Calculated properties

crystal, case, theory, remark, "infrared intensity I⊥ (per cell, field perpendicular to the surface plane) [km/mol]"
alpha-cristobalite SiO2 (101) surface carrying 4.9 × 10¹⁴ single silanols/cm², "band of the symmetric N-C stretch of CH3 bonded to N (mixed with the rock of CH3 bonded to N; 3 modes per cell) at the reacting site after the step B-O-H* + Hf(NMe2)4 → B-O-Hf(NMe2)3* + HNMe2 (earlier: BCl3 binds at O-H and loses Cl as HCl, then H2O replaces the grafted group's Cl with OH, releasing HCl (twice)), computational cell 1.6 nm² in area", rev-vdW-DF2, not checked against measurements; the product may have lower forms, 17